Computed values

Q: What does HISS give for O vacancy decorated with 2 F atoms near the amorphous SiO₂/amorphous InGaZnO₄ interface (depth in a-InGaZnO₄ = 1.3 Å, relative to interface 1) (remark: one site in one model; a lower structure may be missing; not checked against measurements)?
A: The passivation reaction energy referenced to F₂ molecules, with the Fermi level at mid-gap of amorphous InGaZnO₄ (negative = exothermic) is -5.12 eV and the passivation energy by reaction with 2 HF molecules and release of H₂, negative if exothermic, Fermi level at midgap of amorphous InGaZnO₄ is 0.96 eV.